Within PBE, In2PAs (space group P-4m2, no. 115) (under biaxial strain of +3% in the (001) plane, other dimensions fixed) is found to have a frequency of the lowest Γ-point optical mode (negative values denote imaginary frequencies) of 62.28 1/cm.

InTe (space group P-6m2, no. 187) ((0001) in-plane biaxial strain of -0.75%) was studied in PBE+D3(BJ), where its frequency of the lowest Γ-point optical mode (negative values denote imaginary frequencies) equals 19.71 1/cm.

ferroelectric NbLiO3 ((0001) in-plane biaxial strain of -3%) was studied in PET-MAD-S 1.6 (machine-learned potential), where its frequency of the lowest Γ-point optical mode (negative values denote imaginary frequencies) equals 168.8 1/cm.

Within PBEsol+D3, wurtzite GaAs (space group P63mc) (+3% biaxial strain in the (0001) plane, other dimensions held) is found to have a frequency of the lowest Γ-point optical mode (negative values denote imaginary frequencies) of 53.21 1/cm.

GeSSe (space group P3m1, no. 156) (under biaxial strain of -2.4% in the (0001) plane, other dimensions fixed) was studied in PBE+D3(BJ), where its frequency of the lowest Γ-point optical mode (negative values denote imaginary frequencies) equals 130.1 1/cm.

Within PBEsol, Cd2SnGeO6 (space group R3) is found to have a frequency of the lowest Γ-point optical mode (negative values denote imaginary frequencies) of 77.16 1/cm.

A two-dimensional (2D) nanosheet of SnGeSe4 was studied in PBE, where its frequency of the lowest Γ-point optical mode (negative values denote imaginary frequencies) equals 66.59 1/cm.

Within SevenNet-l3i5 (machine-learned potential), Al5Ni2Rh5Ti2 (space group P4mm, no. 99) is found to have a frequency of the lowest Γ-point optical mode (negative values denote imaginary frequencies) of 43.92 1/cm.

In2AlN3 (space group Imm2) (-3.6% uniaxial strain along [001], other dimensions held) was studied in PBEsol, where its frequency of the lowest Γ-point optical mode (negative values denote imaginary frequencies) equals 111.0 1/cm.

SnPtPdAu (space group F-43m, no. 216) was studied in MACE-MPA-0 (machine-learned potential), where its frequency of the lowest Γ-point optical mode (negative values denote imaginary frequencies) equals 86.68 1/cm.

alpha-cristobalite-like CO2 (space group P41212) (-1.2% biaxial strain in the (001) plane) was studied in PBEsol, where its frequency of the lowest Γ-point optical mode (negative values denote imaginary frequencies) equals 168.6 1/cm, its direction-averaged optical dielectric constant equals 3.318, its static refractive index n(0) averaged over directions equals 1.821 and its signed birefringence (nε − nω) equals 0.018. In experiments on unstrained CO2 (solid, Pa-3), the refractive index is 1.41 (at 589 nm).

Al5P4As (space group R3m) was studied in GFN1-xTB (tight binding), where its frequency of the lowest Γ-point optical mode (negative values denote imaginary frequencies) equals 51.27 1/cm.